DFT results

crystal & space group & method & shortest Pt–O distance [Å] & shortest Mg–O distance [Å] & shortest Bi–O distance [Å] \\
\hline
Bi2MgPtO6 & No. 14 & r2SCAN & 2.02 & 2.08 & 2.33 \\